{"formula": "BaSc2Pt2", "sg": "I4/mmm, tetragonal", "xc": "r²SCAN", "density of states at the Fermi level [per eV per atom]": 0.72}
{"formula": "ErCo4B", "sg": "P6/mmm, hexagonal", "xc": "r²SCAN", "density of states at the Fermi level [per eV per atom]": 0.57}
{"formula": "La2Pd3AlGe4", "sg": "P-4m2, tetragonal", "xc": "r²SCAN", "density of states at the Fermi level [per eV per atom]": 0.36}
{"formula": "Sc3RhIn2AlGe2", "sg": "Amm2, orthorhombic", "xc": "r²SCAN", "density of states at the Fermi level [per eV per atom]": 0.34}
{"formula": "Cr3Se2S2", "sg": "C2/m, monoclinic", "xc": "r²SCAN", "density of states at the Fermi level [per eV per atom]": 0.20}
{"formula": "Sr12Fe8O27", "sg": "P-1, triclinic", "xc": "r²SCAN+U", "density of states at the Fermi level [per eV per atom]": 0.081}
{"formula": "Ba2Mg2Ga", "sg": "C2/c, monoclinic", "xc": "r²SCAN", "density of states at the Fermi level [per eV per atom]": 0.55}
{"formula": "YIrB4", "sg": "Pbam, orthorhombic", "xc": "r²SCAN", "density of states at the Fermi level [per eV per atom]": 0.18}
{"formula": "YAg3Ga", "sg": "Pmmn, orthorhombic", "xc": "r²SCAN", "density of states at the Fermi level [per eV per atom]": 0.37}
{"formula": "ScPt5Sb", "sg": "P4/mmm", "xc": "r²SCAN", "density of states at the Fermi level [per eV per atom]": 0.12}
{"formula": "LaYAuSi3", "sg": "Fmmm, orthorhombic", "xc": "r²SCAN", "density of states at the Fermi level [per eV per atom]": 0.34}
{"formula": "Co5Ni3Al18", "sg": "Cm", "xc": "r²SCAN", "density of states at the Fermi level [per eV per atom]": 0.19}
{"formula": "Ba2Fe4AsP3", "sg": "Amm2, orthorhombic", "xc": "r²SCAN", "density of states at the Fermi level [per eV per atom]": 0.11}
{"formula": "PrCr2Al20", "sg": "Fd-3m, cubic", "xc": "r²SCAN", "density of states at the Fermi level [per eV per atom]": 0.42}
{"formula": "TlBa7(BO3)6", "sg": "R-3", "xc": "r²SCAN", "density of states at the Fermi level [per eV per atom]": 0.37}
{"formula": "Nb6MoRh", "sg": "I4/mmm, tetragonal", "xc": "r²SCAN", "density of states at the Fermi level [per eV per atom]": 0.63}
{"formula": "K2Hg2Br5", "sg": "C2/m, monoclinic", "xc": "r²SCAN+rVV10", "density of states at the Fermi level [per eV per atom]": 0.074}
{"formula": "Cs3Ag2HgF9", "sg": "P-3m1, trigonal", "xc": "r²SCAN", "density of states at the Fermi level [per eV per atom]": 0.081}
{"formula": "pyrite-type CuS2", "xc": "r²SCAN+rVV10", "density of states at the Fermi level [per eV per atom]": 0.48}
{"formula": "Ti2RuPt", "sg": "P4/mmm, tetragonal", "xc": "r²SCAN", "density of states at the Fermi level [per eV per atom]": 1.02}
{"formula": "Zr5In4Ga", "sg": "P4/mmm", "xc": "r²SCAN", "density of states at the Fermi level [per eV per atom]": 0.55}
{"formula": "ZrTiCr4", "sg": "P-3m1, trigonal", "xc": "r²SCAN", "density of states at the Fermi level [per eV per atom]": 0.63}
{"formula": "La2Y3Se4", "sg": "Immm, orthorhombic", "xc": "r²SCAN+rVV10", "density of states at the Fermi level [per eV per atom]": 0.58}
{"formula": "KAmSe2", "sg": "R-3m", "xc": "r²SCAN+rVV10", "density of states at the Fermi level [per eV per atom]": 0.63}